{"formula": "Sc₂BC₂", "sg": "I4/mmm, tetragonal", "case": "substitutional zirconium on the scandium site (ZrSc), on 1 of 10 sublattice sites", "xc": "DFT-LDA", "near-Fermi-level density of states (DOS, window half-width ≈ 0.4 eV) [states/eV per atom]": 0.351}